r²SCAN predicts that Ti4Al2C3 (space group R-3m, No. 166) has a V/N of 12 Å3/atom.

r²SCAN gives Li12Ge2S5 (space group R-3m, No. 166) a density of 2.14 g/cm³, a decomposition energy ΔEd (compound minus competing phases) of 20 meV atom⁻¹ and an E_coh per atom of 3.42 eV per atom.